First-principles data

α-quartz SiO2(0001) with 9.7 F per nm², surface Si atom (bonded to 2 F and 2 O; 1.3 Å below the surface's top heavy atom; one of 7 alike) | r²SCAN+rVV10 | d_min(Si–F) 1.56 Å | largest bonded Si–F distance 1.57 Å | d_min(Si–O) 1.60 Å | largest bonded Si–O distance 1.61 Å
wurtzite AlN (P6_3mc), O dopant on a N site, charge 0, spin 1/2, about Cs symmetry, nucleus: Al with 3 N at 1.86 to 1.87 Å and 1 O at 1.87 Å, 3.2 Å from the atom with the most spin | PBEsol on HSE06 geometries (remark: this charge is never the stable one; the isotropic part lacks core polarization) | isotropic ²⁷Al HFCC 26.5 MHz | axial hyperfine coupling constant b of ²⁷Al with A∥ = a + 2b 1.48 MHz
gas-phase reaction Zr(CH3O)(MeCp)2(CH3) → Zr(CH3O)(MeCp)2 + CH3 | a collision-limit estimate on r²SCAN-D4//PBE0-D3(BJ) with Lindemann falloff (remark: not checked against measurements) | log k upper limit (base 10, k in s⁻¹) at 300 °C and 100 Pa N2 -1.6
OSG (SiCOH) with a Si-CH2-Si to Si-O-Si ratio of 1:3 (Si32C16O48H32 cell), reaction Si-O + HCl → Si-Cl + H-O of one molecule with one Si-O bond, one bond selected for low ETS, r = 1.63 Å, θ(Si–O–Si) = 134°, nearest neighbors of attacked Si: 2 O and 2 C, of leaving O: 2 Si | transition-state theory on r²SCAN+rVV10 (remark: not checked against measurements; the glass is a bond-switching model; the attacked bond doesn't fully break; no tunnelling or back reaction) | log10 prefactor (s⁻¹, incl. ZPE term, 900 °C) 11.7
TiN(111), with a full layer of O in the places of the next N, and H on one O in three, F atom (bonded to Ti of the surface; one of 2 alike) of reacted XeF2 (split into Xe (with no bond to the surface) and 2 × F (on Ti)), coverage 1.08 per nm² | r²SCAN+rVV10 (remark: an idealized termination; other products may be lower) | F(adsorbate)-Ti(surface) bond distance 1.80 Å | height above the topmost non-hydrogen atom of the adsorbate-free surface 2.4 Å
bare (111)-oriented copper surface, ordered monolayer of the amine C8H19N (R-NH2 → RNH2*, R = octyl) | rev-vdW-DF2 (remark: not checked against measurements; a small difference, which magnifies errors; at one density or more, not every molecule is bonded to the surface) | reaction energy per additional molecule as coverage goes from 4.55 to 5.21 nm⁻² (negative if favourable) -1.1 eV
bcc Mo | TASK (remark: not checked against measurements) | ρ₀λ product (constant mean free path approximation) 6.12 ×10⁻¹⁶ Ω m²
amorphous SiOC (9 at.% C, no H, modeled as Si42C10O64), one triplet O2 molecule, most favorable site in one cell, center to nearest glass atom 3.04 Å before insertion, shortest contact after insertion 3.07 Å for O–O | PBE0-D3(BJ) on r²SCAN+rVV10 geometries (remark: not checked against measurements; the glass is a bond-switching model; the search can miss sites where the gas takes an electron or reacts) | incorporation energy relative to the isolated gas species (negative if bound) -0.24 eV
CH3C(CH2)C(CH2)CH2* + O* → CH3C(CH)C(CH2)CH2* + OH* on Ru(10-15) | rev-vdW-DF2 | stretched C-H bond length in the TS geometry (bond breaking) 1.54 Å | length of the forming H-O bond in the transition state 1.28 Å | ν_imag of the transition state (magnitude, slab frozen) 1642 cm⁻¹ | q_Bader(ads) at the TS -1.19 e | ZPVE correction to the forward barrier height -0.15 eV
1,3-dimethylimidazol-2-ylidene adsorbed on hydroxylated monoclinic ZrO2(-111), with 4.5 bridging OH per nm², not dissociated, surface concentration 0.75E14 cm-2 | r²SCAN+rVV10 (remark: a bond of the surface opens) | sum of the net atomic Bader charges over the adsorbate 0.12 e | change in vacuum level on adsorption -0.86 eV
SiH3SiH on the Si-terminated (111) surface of CoSi2 | rev-vdW-DF2 | shortest adsorbate-to-substrate Si–Co bond distance 2.30 Å | shortest bond from adsorbate Si to surface Si 2.37 Å | longest Si-H bond length in the adsorbate 1.50 Å | Si–Si bond length in the adsorbate 2.35 Å
Zr6PtSb2 (P-62m), cell and coordinates from the r²SCAN meta-GGA | LAK + Boltzmann transport with a constant mean free path (remark: the same calculation in r2SCAN missed its lab check; so anisotropic that a polycrystal's value can lie far from the mean) | low-field Hall coefficient R0 for H ∥ a at T = 295 K -0.526 ×10⁻¹⁰ m³/C | ordinary weak-field Hall coefficient at 295 K with the field along the c axis (negative for electron-like carriers) 33.1 ×10⁻¹⁰ m³/C | ordinary Hall coefficient R0 in the weak-field limit at 295 K, averaged over directions (negative for electron-like carriers) 10.7 ×10⁻¹⁰ m³/C
a-InGaZnO (In:Ga:Zn = 1:1:4), O atom (bonded to 1 In and 3 Zn; 2.78 Å from the defect) at an O vacancy (charge +2; the missing O was bonded to 1 In and 3 Zn; nearest metals Zn at 1.9 Å, Zn at 2.1 Å, In at 2.2 Å, Zn at 2.5 Å and Zn at 3.6 Å) | DFT (r2SCAN) (remark: such values missed their lab check; a learned potential made the glass) | oxygen-17 quadrupolar coupling C_Q -1.34 MHz | quadrupolar asymmetry 0.65
Au (Fm-3m), tensile axis ∥ [100], all other σij = 0 | DFT (r2SCAN) (remark: not checked against measurements; in r2SCAN an instability sets in before the peak) | engineering tensile strain at peak stress 32.5 %
silicon oxidation by aqueous H2O2 in the cluster approximation (Si-Si bond of Si(SiH3)(OH)F-SiH3), 3 additional explicit water molecules, 1 M etchant, stepwise oxidation | ωB97M-V/SMD//B3LYP-D4 (remark: this method missed its lab check; in ωB97M-V/SMD it lies below a neighboring minimum, so is no barrier from that side) | relative Gibbs energy of TS1 (Si-O bond forming and H transfer, 25 °C, separated reactants taken as zero) 39.4 kJ/mol
a-InGaZnO (In:Ga:Zn = 3:1:2), In atom (bonded to 6 O; 3.71 Å from the defect) at interstitial H (charge -1; as a hydroxyl; nearest metals Ga at 2.3 Å, In at 2.7 Å, In at 2.7 Å, Zn at 3.1 Å and In at 3.2 Å) | DFT (r2SCAN) (remark: such values missed their lab check, which had only other elements; a learned potential made the glass; metals trap two of the electrons, and in HSE06 such forms are almost never as stable as charge +1; includes a lasting rearrangement of the glass) | QCC C_Q for In-115 -76 MHz | quadrupolar asymmetry 0.71
wet-etch step in which aqueous Cl⁻ breaks the In-O bond of the In2O3 cluster model In(OH)2(H2O)-OIn(OH)2(H2O), 3 additional explicit water molecules, 1 M etchant, pathway in which the metal first binds the incoming group | ωB97M-V/SMD//B3LYP-D4 (remark: this method missed its lab check; the change with temperature is unreliable; the metal has fewer neighbors than in many solids, so may react far more easily than its film; the metal may hold too few waters; ωB97M-V's barriers on metals are below measured ones; forms with a further bridge, which can be much lower, were left out) | overall free-energy barrier ΔG‡ (80 °C, largest climb from the reactants or any earlier minimum) 48.4 kJ/mol | log10 of the per-bond transition state theory rate in s⁻¹ at 80 °C in 1 M etchant 5.7
Al on Si's site with added H near the interface of nitrided SiO2 on the polar faces of 4H-SiC, 3.1 Å into the 4H-SiC from interface 1, the Si face, (0001), of 4H-SiC against nitrided SiO2 | hybrid DFT (HSE06) (remark: one site in one model; not checked against measurements) | passivation energy E_pass vs. H2 molecules at EF = Ev + Eg/2 of 4H-SiC (exothermic if negative) 0.42 eV
gas-phase reaction [SnEt2]2 → 2 SnEt2 | a collision-limit estimate on CCSD(T)//PBE0-D3(BJ) (remark: not checked against measurements) | common logarithm of an upper bound on the high-pressure-limit rate constant in s⁻¹ at 200 °C 4.6 | common logarithm of an upper bound on the high-pressure-limit rate constant in s⁻¹ at 300 °C 7.1 | common logarithm of an upper bound on the high-pressure-limit rate constant in s⁻¹ at 400 °C 8.9
W2N (I4_1/amd), random substitution of nitrogen by oxygen, concentration 9% on the nitrogen sublattice, 3.1 per 100 sites overall | r²SCAN on PBEsol geometries | electronic density of states at the Fermi energy, N(EF) 0.53 states/(eV atom)
substitutional copper impurity on a host site 2.2 Å below the stepped (211) face of iridium | r²SCAN+rVV10 on rescaled rev-vdW-DF2 geometries (remark: the same calculation in rev-vdW-DF2 missed its lab check on pure metals) | formation energy of substitutional Cu on the Ir site (referenced to the elemental solids) 0.02 eV | segregation energy relative to the equivalent site 4.6 Å below the surface (negative if this site is favored) -0.51 eV
alpha-Al2O3, W dopant on an Al site, direction-averaged, q = +3, n_def = 1e20 cm⁻³, carrier-phonon scattering not included | HSE06 (partly with r²SCAN force constants) + T-matrix and Boltzmann transport (remark: the same calculation in r2SCAN missed its lab check on dopants that give free carriers; the defect's scattering is probably a little low) | phonon thermal conductivity at 200 K 32.7 W m-1 K-1 | phonon thermal conductivity at 400 K 17.7 W m-1 K-1 | phonon thermal conductivity at 600 K 12.7 W m-1 K-1
NiSi (Pnma), antisite disorder, long-range order parameter 0.75, where 1 is ordered and 0 random, atoms at rest, averaged over directions | LDA + Kubo-Greenwood on PBEsol geometries (remark: not checked against measurements; the lattice partly rebuilt itself on relaxing; a cell changed shape, which a film might not allow; not fully relaxed) | ρ0 102 μΩ·cm
perovskite BaZrO3, stress-free, space group I4/mcm, pseudocubic axes a ≤ b ≤ c | DFT-PBEsol (remark: the same calculation in PBEsol on the r2SCAN+rVV10 structure missed its lab check; its symmetry isn't settled) | optical dielectric constant along the a axis 4.93 | electronic dielectric constant ε∞ along b 4.93 | optical-frequency dielectric constant for E ∥ c 4.98